VRuGa (P6₃/mmc, No. 194) was studied in DFT-LDA, where its computed energy gap equals 0.0 eV.
Within HSE, Sr₆In₂O (Fm-3m, No. 225) (uniaxial strain ε = -1% along [111]) is found to have a computed energy gap of 0.0 eV.
Y₅Si₂O₁₂ (C2/m, No. 12) (lattice parameters set to Y₅Ge₂O₁₂ values) was studied in BEEF-vdW, where its computed energy gap equals 0.0 eV.
Within r²SCAN, K₂AlF₆ (P-3m1, No. 164) is found to have a computed energy gap of 0.0 eV.
BaSbS2F (P21/c) was studied in evGW0@r²SCAN, where its computed energy gap equals 3.3 eV.
Zr₂I₄BrCl (Pm, No. 6) was studied in HSE06+D3(BJ), where its computed energy gap equals 0.8 eV.
Hf₄SnS₃Se₇ (P3m1, No. 156) (uniaxial strain ε = -0.8% along [1-100]) was studied in BEEF-vdW, where its computed energy gap equals 0.2 eV.
Within r²SCAN+D4, BTe (P-3m1) (on the lattice of BSe) is found to have a computed energy gap of 0.0 eV.
Fe₂Pd₃Pt₂Ni (Amm2, No. 38) (lattice parameters set to Fe₂Co₃Pt₂Ni values) was studied in r²SCAN, where its computed energy gap equals 0.0 eV.
Within HSE, YBiTe (P4/nmm, No. 129) is found to have a computed energy gap of 0.0 eV.
LiIn₂F₆ (P321, No. 150) was studied in PBEsol+D3(BJ), where its computed energy gap equals 0.0 eV.
Ba2Sr2Se3Te (Pmmm) (+2% biaxial strain in the (001) plane) was studied in AM05, where its computed energy gap equals 2.2 eV.
ZrNiCuSi₂ (I-4m2, No. 119) was studied in TM, where its computed energy gap equals 0.0 eV.
In₅AlGa₂PAs₇ (Pm, No. 6) (-1.5% (100) biaxial strain) was studied in GW (G₀W₀@HSE06), where its computed energy gap equals 0.9 eV.
Ag₃TlGa₂Te₆ (I-4, No. 82) was studied in HSEsol, where its computed energy gap equals 0.8 eV.
Ni₃Co (P6₃/mmc, No. 194) (-2.4% (0001) biaxial strain) was studied in HSE, where its computed energy gap equals 0.0 eV.
Pd₅Ag₂As (I4/mmm, No. 139) (-1.5% (110) biaxial strain) was studied in r²SCAN-L, where its computed energy gap equals 0.0 eV.
Rb₃VCO₈ (Cm, No. 8) was studied in HSE, where its computed energy gap equals 4.2 eV.
Within vdW-DF3-opt2, ScAl2C6 (P6/mmm) (on the lattice of ScAl2B6) is found to have a computed energy gap of 0.0 eV.
MgSnS2 (P4/mmm) was studied in HSE, where its computed energy gap equals 0.0 eV.
Within TASK, Cs₂CdSnTeSe₃ (Cm, No. 8) is found to have a computed energy gap of 2.6 eV.
CaRhO₆Br (P312, No. 149) (-2.4% (0001) biaxial strain) was studied in LAK, where its computed energy gap equals 1.6 eV.
Within DFT-LDA, MoNb₂C (Cmcm, No. 63) (lattice parameters set to MoCr₂C values) is found to have a computed energy gap of 0.0 eV.
Within HSEsol, In₂ZrI₆ (P-31m, No. 162) (under 3 GPa pressure) is found to have a computed energy gap of 0.6 eV.
A nanosheet of WMoS₃Se (+2% in-plane uniaxial strain perpendicular to the shortest lattice vector, other dimensions fixed) was studied in HSE, where its computed energy gap equals 2.0 eV.
Within r²SCAN, MgMn₄Se₂Te₃ (I-4m2, No. 119) (ferromagnetic (100) planes stacked antiferromagnetically) is found to have a computed energy gap of 1.8 eV.
Within HSE, Zn₂LaAuTe₄ (P2/m, No. 10) (remark: doubtful) is found to have a computed energy gap of 0.4 eV.
Ba₅Sb₂OSe (P4/mmm, No. 123) was studied in r²SCAN, where its computed energy gap equals 0.9 eV.
RbCdInI₄Br₂ (C2, No. 5) was studied in HSE, where its computed energy gap equals 3.0 eV.
Within PBEsol+DMFT, Ba₂SrMnO₆ (Fm-3m, No. 225) is found to have a computed energy gap of 0.0 eV.
cesium hexafluoroscandate (Fm-3m, No. 225) (lattice parameters set to Rb₃ScF₆ values) was studied in HSE, where its computed energy gap equals 8.5 eV.
Within HSE06+D3, W₂MoSe₆ (P-6m2, No. 187) (under 0.5 GPa pressure) is found to have a computed energy gap of 1.5 eV.